ScNi6Sn6 [P6/mmm] by r2SCAN meta-GGA → Sn 5p orbital occupancy per atom 2.9, Sn 5p-band center vs. EF (occupied states) -3.96 eV
CaPd6Al4 [P-6m2] by r2SCAN meta-GGA → Pd 4d orbital occupancy per atom 9.4, Pd 4d-band center vs. EF (occupied states) -3.58 eV, Al 3p orbital occupancy per atom 2.1, Al 3p-band center vs. EF (occupied states) -3.54 eV
Mg6NiPt5 [Cmmm] by r2SCAN meta-GGA → Ni 3d orbital occupancy per atom 9.1, Ni 3d-band center vs. EF (occupied states) -1.36 eV, Pt 5d orbital occupancy per atom 9.4, Pt 5d-band center vs. EF (occupied states) -3.34 eV
La4PdSn3 [Pmm2] by r2SCAN meta-GGA → Sn 5s orbital occupancy per atom 1.3, Sn 5s-band center vs. EF (occupied states) -7.20 eV, Sn 5p orbital occupancy per atom 2.8, Sn 5p-band center vs. EF (occupied states) -1.93 eV
C2H6N8O4 [P-1] by r2SCAN+rVV10 → N 2p orbital occupancy per atom 2.9, nitrogen 2p band centre (filled states only, valence band top at zero) -5.39 eV
C17H19IrOS [P-1] by r2SCAN+rVV10 → O 2p orbital occupancy per atom 4.6, oxygen 2p band centre (filled states only, valence band top at zero) -4.57 eV, S 3p orbital occupancy per atom 4.2, sulfur 3p band centre (filled states only, valence band top at zero) -3.64 eV
V2Pd8Ag [C2/m] by r2SCAN meta-GGA → V 3d orbital occupancy per atom 3.6, V 3d-band center vs. EF (occupied states) -2.12 eV, Pd 4d orbital occupancy per atom 9.3, Pd 4d-band center vs. EF (occupied states) -2.95 eV, Ag 4d orbital occupancy per atom 9.8, Ag 4d-band center vs. EF (occupied states) -4.49 eV
Ba2AlTeO6 [R-3m] by r2SCAN meta-GGA → Ba 5p orbital occupancy per atom 5.9, barium 5p band centre (filled states only, valence band top at zero) -12.29 eV, Al 3p orbital occupancy per atom 0.6, aluminum 3p band centre (filled states only, valence band top at zero) -4.84 eV, Te 5s orbital occupancy per atom 1.2, tellurium 5s band centre (filled states only, valence band top at zero) -9.32 eV
Sr2FeN2 [P-1] by r2SCAN meta-GGA → Fe 3d orbital occupancy per atom 6.4, iron 3d band centre (filled states only, valence band top at zero) -2.79 eV, N 2p orbital occupancy per atom 4.6, nitrogen 2p band centre (filled states only, valence band top at zero) -2.87 eV
NaGdCu6O8 [Pm-3] by r2SCAN+U → Gd 5d orbital occupancy per atom 1.3, gadolinium 5d band centre (filled states only, valence band top at zero) -4.06 eV, Gd 4f orbital occupancy per atom 7.1, gadolinium 4f band centre (filled states only, valence band top at zero) -2.73 eV, Cu 3d orbital occupancy per atom 9.3, copper 3d band centre (filled states only, valence band top at zero) -4.22 eV
Li(H2Se)(SeH) [C2/m] by r2SCAN+rVV10 → H 1s orbital occupancy per atom 0.6, hydrogen 1s band centre (filled states only, valence band top at zero) -4.61 eV, Se 4p orbital occupancy per atom 4.6, selenium 4p band centre (filled states only, valence band top at zero) -2.12 eV
RbAgSO4 [P31c] by r2SCAN meta-GGA → O 2p orbital occupancy per atom 4.9, oxygen 2p band centre (filled states only, valence band top at zero) -3.42 eV
ScZr2Sb2 [P4/mbm] by r2SCAN meta-GGA → Sc 3d orbital occupancy per atom 1.9, Sc 3d-band center vs. EF (occupied states) -1.45 eV, Zr 4d orbital occupancy per atom 3.3, Zr 4d-band center vs. EF (occupied states) -2.03 eV, Sb 5s orbital occupancy per atom 1.5, Sb 5s-band center vs. EF (occupied states) -10.24 eV
BaAc2TiN4 [Cmcm] by r2SCAN meta-GGA → Ti 3d orbital occupancy per atom 2.4, titanium 3d band centre (filled states only, valence band top at zero) -2.29 eV, N 2p orbital occupancy per atom 4.1, nitrogen 2p band centre (filled states only, valence band top at zero) -1.67 eV
SbPO4 [P2_1/m] by r2SCAN+rVV10 → O 2p orbital occupancy per atom 5.0, oxygen 2p band centre (filled states only, valence band top at zero) -3.48 eV
Mg2Zr7 [P-31m] by r2SCAN meta-GGA → Zr 4d orbital occupancy per atom 3.2, Zr 4d-band center vs. EF (occupied states) -1.34 eV
LaCuAl2Si [I4mm] by r2SCAN meta-GGA → Al 3p orbital occupancy per atom 2.1, Al 3p-band center vs. EF (occupied states) -3.68 eV, Si 3p orbital occupancy per atom 2.9, Si 3p-band center vs. EF (occupied states) -3.42 eV
LiEuBr4 [I4_1/a] by r2SCAN+rVV10 → Eu 5d orbital occupancy per atom 1.6, Eu 4f orbital occupancy per atom 6.4, Eu 4f-band center vs. EF (occupied states) -0.96 eV, Br 4p orbital occupancy per atom 5.4, Br 4p-band center vs. EF (occupied states) -1.59 eV
ZrNi2Pt [I-4m2] by r2SCAN meta-GGA → Zr 4d orbital occupancy per atom 3.2, Zr 4d-band center vs. EF (occupied states) -2.96 eV, Ni 3d orbital occupancy per atom 8.9, Ni 3d-band center vs. EF (occupied states) -1.55 eV, Pt 5d orbital occupancy per atom 8.9, Pt 5d-band center vs. EF (occupied states) -3.76 eV
Lu6Ni2Sn [Immm] by r2SCAN meta-GGA → Lu 5d orbital occupancy per atom 2.1, Lu 5d-band center vs. EF (occupied states) -1.88 eV, Lu 4f orbital occupancy per atom 14, Lu 4f-band center vs. EF (occupied states) -5.07 eV, Ni 3d orbital occupancy per atom 8.8, Ni 3d-band center vs. EF (occupied states) -2.21 eV
Li2Cu2UTe4 [C2/m] by r2SCAN+rVV10 → Cu 3d orbital occupancy per atom 9.8, Cu 3d-band center vs. EF (occupied states) -2.92 eV, U 6d orbital occupancy per atom 2.6, U 5f orbital occupancy per atom 3.0, U 5f-band center vs. EF (occupied states) -1.07 eV, Te 5s orbital occupancy per atom 1.7
CsH2TeCl8 [P-1] by r2SCAN+rVV10 → Cs 5p orbital occupancy per atom 6.0, Cs 5p-band center vs. EF (occupied states) -6.75 eV, H 1s orbital occupancy per atom 0.4, H 1s-band center vs. EF (occupied states) -5.78 eV, Te 5s orbital occupancy per atom 1.8, Te 5s-band center vs. EF (occupied states) -12.13 eV
VAs2O7 [P2_1] by r2SCAN+U → V 3d orbital occupancy per atom 2.9, vanadium 3d band centre (filled states only, valence band top at zero) -3.37 eV, As 4s orbital occupancy per atom 0.5, arsenic 4s band centre (filled states only, valence band top at zero) -9.72 eV, As 4p orbital occupancy per atom 1.2, arsenic 4p band centre (filled states only, valence band top at zero) -5.79 eV
Cs2BaNpF8 [I-4m2] by r2SCAN+U → Cs 5p orbital occupancy per atom 5.9, cesium 5p band centre (filled states only, valence band top at zero) -6.00 eV, Ba 5p orbital occupancy per atom 5.9, barium 5p band centre (filled states only, valence band top at zero) -10.63 eV, Np 6d orbital occupancy per atom 1.1, neptunium 6d band centre (filled states only, valence band top at zero) -3.87 eV